Simulation summary

As on O's site in monoclinic HfO2 (P21/c) (threefold O site, charge +1, As relaxed off the site, like an interstitial beside a vacancy, no free-carrier scattering, 1e20 defects/cm³, averaged over directions) was studied in PBEsol (partly with r2SCAN force constants) + T-matrix and Boltzmann transport (remark: the same calculation in r2SCAN missed its lab check on dopants that give free carriers; the defect's scattering is probably a little low; the host's anharmonic force constants fit less well than usual), where its 200 K lattice thermal conductivity equals 12.5 W/(m·K), its 400 K lattice thermal conductivity equals 7.19 W/(m·K) and its 600 K lattice thermal conductivity equals 5.25 W/(m·K).
Within r2SCAN+rVV10, the band of the skeletal bend at CH bonded to two C and Ru (mixed with the antisymmetric Ru-C stretch of CH bonded to two C and Ru; the lower in wavenumber of 2 such; 2 modes per cell) at the reacting site before the step O-Ru(C5H5)* + HCOOH → O-Ru(O2CH)* + CpH (earlier: RuCp2 binds at O-H and loses Cp as CpH) on α-cristobalite SiO₂(101) with a single-silanol density of 4.9 nm⁻² (lateral cell size 1.6 nm²) (remark: such values missed their lab check in r2SCAN+rVV10) is found to have a minimum harmonic wavenumber among the band's modes of 577 cm⁻¹ and a ν̃_harm of the band's highest-wavenumber component of 587 cm⁻¹.